DFT results

HF adsorbed at 1.1 nm⁻² on hydroxylated bixbyite In2O3(111) bearing 3.4 bridge-bonded OH per nm² (1.78 nm² supercell) was studied in RPBE//r2SCAN+rVV10 (remark: a rebuilt layer, which a real surface needn't reach), where its change in vacuum level on surface modification, aligned to the potential in the slab interior equals 0.60 eV. a substrate-free ultrathin HfO2 film (polar orthorhombic Pmn21 parent phase, (101) orientation, 6 cation layers) (3.4 × 5.1 × 3.8 Å cell setting, bare surfaces identified by the as-cleaved polarization direction) was studied in r2SCAN+rVV10 (remark: not checked against measurements; the film left that phase as it relaxed, and what it became depends on the search; the k-mesh can miss a band edge), where its ionization energy at the positive polar face equals 7.44 eV, its ionization potential of the negatively polarized surface equals 7.44 eV, its electron affinity (EA) on the face with positive polarisation charge equals 3.28 eV, its χ (P⁻ surface) equals 3.28 eV and its computed energy gap (counting any surface states) equals 4.2 eV. The (H_i + Ge_Si) complex in diamond cubic Si [Fd-3m] (charge 0, spin 1/2, about C3v symmetry, nucleus: H with 1 Si at 1.58 Å and 1 Ge at 1.71 Å, part of the defect, 1.71 Å from the atom with the most spin) was studied in HSE06 (remark: this charge is never the stable one; probably depends on the cell's size), where its isotropic hyperfine constant a of the ¹H nucleus equals -40.1 MHz, its ¹H anisotropic hyperfine constant b (A∥ = a + 2b) equals 9.80 MHz, its site spin magnetisation (Voronoi-cell integration) equals 0.061 electrons, its N_s↑ − N_s↓ in the atom's PAW sphere equals -0.010 electrons and its PAW-sphere p spin population of the atom equals 0.006 electrons. Within r2SCAN with spin–orbit coupling + Boltzmann transport with a constant relaxation time, NiSb3 [Im-3] (geometry optimized at the r²SCAN level) (remark: the same calculation in r2SCAN missed its lab check on Hall coefficients for a constant mean free path) is found to have an ordinary Hall coefficient for ω_cτ ≪ 1 at 295 K (R_H < 0 for electrons) of -4.04 ×10⁻¹⁰ m³/C. Within r2SCAN, K_i in GeSi3 [P-4m2] (alloy with an ordered atomic arrangement) (remark: may be far off, from a poor partition) is found to have a Bader charge of the K atom in charge state +1 of 0.53 e. An O atom (neighbours Ga at 1.81 Å (which has 3 O), Ga at 1.89 Å (4 O), In at 2.20 Å (5 O); 3.29 Å from the defect) at an O vacancy (charge +1; the missing O was bonded to 2 In and 1 Ga; nearest metals In at 1.8 Å, Ga at 2.0 Å, Zn at 3.0 Å, In at 3.1 Å and Ga at 3.4 Å) in InGaZnO4 (amorphous, low density, 4.75 g/cm³) was studied in r2SCAN (remark: a learned potential made the glass; this form is never the stable one in HSE06), where its N_s↑ − N_s↓ in the atom's PAW sphere equals 0.003 electrons and its atomic p spin population (PAW sphere) equals 0.061 electrons. the HfCl⁻ + NH3 channel of dissociative attachment to HfCl(NH3) in the gas phase was studied in r2SCAN-D4//ωB97X-D3(BJ) (remark: not checked against measurements), where its E_th (thermochemical, 0 K) equals 0.59 eV. Within PBE0-D3(BJ)/SMD//B3LYP-D4, the cleavage of the Si–C bond in Si(OH)3-CH2CH2SiH3 (model cluster for SiC or SiCO) by aqueous F⁻ (3 extra explicit H2O, [etchant] = 1 M, associative pathway) (remark: this method missed its lab check; the change with temperature is unreliable) is found to have a log10 k (Eyring, per bond, k in s⁻¹, 80 °C, 1 M etchant) of -12.9.